We ran B3LYP-D4/C-PCM on the first intermediate in the aqueous cleavage of the Ti-O bond of TiF3-OSi(OH)3 (a cluster model of a silicate of Ti) by HF2⁻ (3 further explicit waters, etchant at 1 mol/L, a path on which the metal first binds the new group; at this point: with the bond whole and a new group other than water on the metal) and found that its titanium–oxygen separation along the bond to the leaving group is 1.798 Å.

We ran B3LYP-D4/C-PCM on the first intermediate in the aqueous cleavage of the Ti-O bond of Ti(OSiH3)2(OH)-OSiH3 (a cluster model of a silicate of Ti) by H2O2 (keeping its O-O bond) (3 further explicit waters, etchant at 1 mol/L, a path on which the metal first binds the new group; at this point: with the bond whole and a new group other than water on the metal) and found that its titanium–oxygen separation along the bond to the leaving group is 1.824 Å.